Task: estimate the DFT-r2SCAN result for CaPdZn (space group Imma).
Answer: resistivity at 300 K 19 μΩ cm

Q: What does DFT-r2SCAN give for ScZrRuCu (space group F-43m)?
A: The resistivity at 300 K is 19 μΩ cm.

Task: estimate the DFT-PBEsol result for TiVCSi (space group P-3m1).
Answer: resistivity at 300 K 15 μΩ cm

Q: What does DFT-r2SCAN give for Sc2CdSi2 (space group P4/mbm)?
A: The resistivity at 300 K is 28 μΩ cm.

Q: What does DFT-r2SCAN give for ZrW2N3 (space group Cm)?
A: The resistivity at 300 K is 44 μΩ cm.

Q: What does DFT-PBEsol give for W3Mo (space group Pm-3n)?
A: The resistivity at 300 K is 15 μΩ cm.

Q: What does DFT-PBEsol give for PtAlSi (space group P4/nmm)?
A: The resistivity at 300 K is 13 μΩ cm.

Q: What does DFT-PBEsol give for LaZn2Ga3 (space group P6/mmm)?
A: The resistivity at 300 K is 19 μΩ cm.

Task: estimate the DFT-r2SCAN result for YLaAl2Si2 (space group P-3m1).
Answer: resistivity at 300 K 25 μΩ cm

Q: What does DFT-PBEsol give for Sc3HfSn2C2 (space group P3m1)?
A: The resistivity at 300 K is 20 μΩ cm.

Task: estimate the DFT-PBEsol result for WC-type MoP (+1% isotropic strain within the (11-20) plane).
Answer: resistivity at 300 K 11 μΩ cm

Q: What does DFT-PBEsol give for TiV2CN2 (space group Cm)?
A: The resistivity at 300 K is 66 μΩ cm.

Q: What does DFT-PBEsol give for CaScS2 (space group P4/mmm)?
A: The resistivity at 300 K is 29 μΩ cm.

Task: estimate the DFT-r2SCAN result for CaAuAl (space group P-62m).
Answer: resistivity at 300 K 21 μΩ cm

Task: estimate the DFT-PBEsol result for Ti2Hf2CN3 (space group Imm2) (lattice fixed to that of Ti2Nb2CN3).
Answer: resistivity at 300 K 14 μΩ cm

Task: estimate the DFT-r2SCAN result for YLaRu2Sn2 (space group P4mm) (on the lattice of CaLaRu2Sn2).
Answer: resistivity at 300 K 60 μΩ cm

Task: estimate the DFT-r2SCAN result for MoVW2 (space group F-43m).
Answer: resistivity at 300 K 4 μΩ cm

Task: estimate the DFT-PBEsol result for ordered IrGa0.5Al0.5 (space group P4/mmm).
Answer: resistivity at 300 K 9 μΩ cm

Task: estimate the DFT-PBEsol result for Ta2VN3 (space group P63/mmc).
Answer: resistivity at 300 K 41 μΩ cm

Q: What does DFT-r2SCAN give for PtPdCu6 (space group P4/mmm) (lattice fixed to that of PtNiCu6)?
A: The resistivity at 300 K is 3 μΩ cm.

Q: What does DFT-r2SCAN give for W2RuN (space group P-6m2)?
A: The resistivity at 300 K is 33 μΩ cm.

Task: estimate the DFT-r2SCAN result for SrPdP (space group P63/mmc).
Answer: resistivity at 300 K 27 μΩ cm

Task: estimate the DFT-r2SCAN result for GaBNSb (space group P3m1) (+3.6% (0001) biaxial strain, out-of-plane dimension fixed).
Answer: resistivity at 300 K 57 μΩ cm

Task: estimate the DFT-PBEsol result for V5Mo3 (space group Cmmm).
Answer: resistivity at 300 K 13 μΩ cm